First-principles data

Compound, Space group, System, Functional, Remark, Result, observed
Ca8N4Se, F-43m, -, PBEsol, -, birefringence Δn (ne − no) 0.000, -
tetragonal Al5CuLa, P4/mmm, -, r2SCAN+SOC, -, DOS near EF (about ±0.2 eV) 0.335 states/eV per atom, -
TiNbSi, P4/nmm, -, PET-OMat-S (machine-learned potential), -, average volume per atom 17 Å³ per atom, -
rhombohedral Al4Ag, R-3m, -2% uniaxial strain along [11-20], PBEsol, -, DOS near EF (about ±0.2 eV) 0.321 states/eV per atom; E(ε) − E(0) 1.548 meV atom⁻¹; uniaxial normal stress (compression negative) -1.582 GPa, -
Heusler InPd2Ti, -, -, HSE06, -, theoretical E_gap 0.0 eV, -
tetragonal MgAgCsTe2, I-4m2, +1.5% uniaxial strain along [100], PBEsol, without LO-TO splitting, highest optical phonon frequency at Γ 250 1/cm, -
rhombohedral PdZnLa2O6, R-3, -, PET-OMat-S (machine-learned potential), -, lowest zone-centre optic mode frequency (negative when imaginary) 52.73 1/cm, -
MgAg2SiTe4, I-4, -, PBEsol, -, average volume per atom 30 Å³ per atom, -
tetragonal Al5CuTa2, P4/mmm, -, PBEsol+SOC, -, DOS near EF (about ±0.2 eV) 0.517 states/eV per atom, -
tetragonal CdAuCuSiTe4, I-4, -, N12, -, E_f -0.1 eV atom⁻¹, -
monoclinic Cd2PbTe3, Cc, -, PBEsol, -, CBM effective mass 0.41 m₀, -
PbZrO3, R3c, -, PBEsol, -, calculated density 8.091 g/cm^3, PbZrO3 (Pbam): density 8.3 g/cm³
orthorhombic PtTa, Cmcm, "+3% biaxial strain in the (010) plane, other dimensions held", EAM (force field), without LO-TO splitting, highest optical phonon frequency at Γ 128 1/cm, -
tetragonal LaEu4Ba, P4/mmm, -, HSE06, -, shear sound speed (polycrystalline) 1.220 km s⁻¹; elastic Debye temperature θD 108.4 K, -
tetragonal ThNBr (thorium nitride bromide), P4/nmm, -0.5% biaxial strain in the (001) plane, PBEsol, doubtful: it relaxed to a cell whose proportions differ from the given one's by over 8%, average volume per atom 21 Å³ per atom, -
tetragonal InAgSb, P4/nmm, -, HSE06, -, DOS near EF (about ±0.2 eV) 0.418 states/eV per atom, -
cubic In2RhPd, Fm-3m, -, r2SCAN, -, elastic stiffness constant C44 71.17 GPa; νH 0.411, -
trigonal Pt2TaSSe5, P3m1, +0.8% biaxial strain in the (0001) plane, SCAN, -, DOS near EF (about ±0.2 eV) 0.251 states/eV per atom, -
rhombohedral PtSnTiS6, R3, at 6 GPa, r2SCAN+D3(BJ), -, unit cell dimension a 6.029 Å; c lattice constant 15.76 Å; calculated density 5.563 g/cm^3; mean NN distance 2.398 Å; shortest S nearest-neighbour distance 2.379 Å; longest S–X distance (X = first-shell neighbor) 2.531 Å, -
cubic GaIrTiMg, F-43m, -1% uniaxial strain along [111], PBEsol+DMFT, -, theoretical E_gap 1.0 eV, -
hexagonal MgY5, P-6m2, on the lattice of Ca5Mg, MS1, -, DOS near EF (about ±0.2 eV) 2.037 states/eV per atom, -
cubic ZnPdLaCa, F-43m, -, PBEsol, -, DOS near EF (about ±0.2 eV) 0.694 states/eV per atom; average band velocity magnitude at EF 4.631 10⁵ m/s; arithmetic mean of the Voigt and Reuss shear moduli 22.30 GPa; VRH Young's modulus 59.41 GPa; elastic stiffness constant C11 83.07 GPa; elastic stiffness constant C12 46.82 GPa, -
monoclinic W2TiO8, C2/m, -, DD-RSH-CAM, -, theoretical E_gap 4.8 eV, -
cubic Heusler GaMn3, -, -, r2SCAN-L, not the ground state, theoretical E_gap 0.0 eV, "GaMn3 (tetragonal DO22, I4/mmm): band gap 0 eV (a metal, no gap)"